Task: estimate the DFT (r2SCAN) result for the vacancy-nitrogen pair (V_C–N_C) in 4H-SiC (at the lowest point of the migration energy curve) (remark: a rival form or path lies close; not checked against measurements).
Answer: V_rel (q = -1, EF = VBM) -1.5 Å3 and charge-state -1 relaxation volume, Fermi level pinned to the conduction band edge -1.8 Å3